Computed values

Rb2PdN2O4Cl2(001) surface in Cmce, slab thickness = 11.6 Å; r2SCAN+SOC; CBM depth below vacuum: 3.87 eV
Hf3Ti2Se9Te in P3m1, neutral H interstitial, supercell size: 45 atoms; rVV10; density of states within about 0.4 eV of the Fermi energy: 0.320 states/eV per atom
CaSc2Zr3N6 in P-1, neutral Zr vacancy defect (site 1 of 2), supercell size: 36 atoms; PBEsol (remark: doubtful: it relaxed to a cell whose proportions differ from the given one's by over 8%); density of states within about 0.4 eV of the Fermi energy: 0.121 states/eV per atom
LaCo2 in P6/mmm, Lu at the La position, 1/8 substitution; LDA; density of states within about 0.4 eV of the Fermi energy: 1.092 states/eV per atom; DOS spin polarization near EF: -48.16 %; M_tot per cell: 9.637 μ_B; maximum atom-resolved spin moment: 0.702 μ_B
TaSe2 in P-6m2, sheet, 3 layers; GAM; calculated bandgap: 0.00 eV; vs experiment: bulk TaSe2 (phase not stated): band gap = 0 eV (a metal, no gap)
Ta5VSn2 in P-4m2, Mn at the vanadium position, 1/4 substitution; PBEsol; ΔE_sub: 0.18 eV
Nb4Co4Ga2SbAs in I-4; MACE-MPA-0 (machine-learned potential); heat of formation: -0.32 eV/atom
KZrF5(001) surface in Immm, slab thickness = 13.7 Å; LDA (remark: doubtful: it includes the strain energy of another functional's geometry); γ_surf: 0.24 J/m^2
ordered Si0.5Ge0.5C in P-4m2; HSE06; unit cell dimension a: 3.151 Å; cell length c: 8.903 Å; mass density: 4.687 g/cc; average distance from each atom to its closest neighbor: 1.919 Å; average distance between Si and its 4 nearest neighbours: 1.899 Å
MgAgSn in I4/mmm; PBEsol; density of states within about 0.4 eV of the Fermi energy: 0.356 states/eV per atom
Mn2Fe3Ni5 in P2/m, neutral Fe vacancy defect (next to 3 Fe, 1 Mn and 8 Ni), supercell size: 30 atoms; SOGGA11 (remark: doubtful); DOS spin polarization near EF: -9.29 %; M_tot per cell: 25.66 μ_B; maximum atom-resolved spin moment: 2.529 μ_B
CaMg2S3 in P-3m1, neutral Cu interstitial, 24-atom cell; PBEsol (remark: doubtful); M_tot per cell: 0.437 μ_B; maximum atom-resolved spin moment: 0.036 μ_B
Na2Li4W3O12 in P-1; PBEsol; volume: 15.1 Å3/atom
CaAgCuSi2, (100) film, about 8 Å thick; r2SCAN (remark: doubtful: the k-mesh, or the interpolation on it, may be too coarse); E_vac − EF: 3.99 eV
In2Al3As3Sb2 in Imm2, P at the Sb position (next to 4 Al), 1/10 substitution; r2SCAN; unit cell dimension a: 4.241 Å; b: 4.242 Å; cell length c: 30.11 Å; mean distance between the dopant and its 4 nearest neighbours: 2.424 Å; ΔV_atom/V_atom: -1.447 %
CsBiN(010) surface in C2/m, slab thickness = 8.1 Å; r2SCAN; calculated bandgap: 0.00 eV
ordered GaTe0.5S0.5, isolated sheet; HSE06; valence band maximum below the vacuum level: 6.03 eV
MgZrIn6 in P4/mmm, Ag at the Mg position, 1/4 substitution; PBEsol; density of states within about 0.4 eV of the Fermi energy: 0.474 states/eV per atom
MnMoPtNi in Pmmm; r2SCAN (remark: doubtful); net magnetization: 0.26 μ_B/atom
HfZr4C4N in I4/mmm; r2SCAN; unit cell dimension a: 3.304 Å; cell length c: 23.42 Å; mass density: 7.867 g/cc; average distance from each atom to its closest neighbor: 2.306 Å; shortest interatomic distance: 2.267 Å
SrAgSi in P63/mmc, Ba substituting for Sr, 1 in 8; HSE06; ΔE_sub: 0.10 eV
BeZnCd8S4Te6 in Pm; PBE0 (remark: doubtful: it includes the strain energy of another functional's geometry); BeCd4S2Te3–ZnCd4S2Te3 mixing energy (R3m endmembers as reference): -1.559 meV/atom
BaO in P42/mnm; MACE-MPA-0 (machine-learned potential); volume: 28.5 Å3/atom
Ge8S3Se4Te in Cm; r2SCAN; calculated widest band gap in the vicinity of the Fermi level: 0.229 eV; calculated ε(lowest unoccupied) − ε(highest occupied): 0.229 eV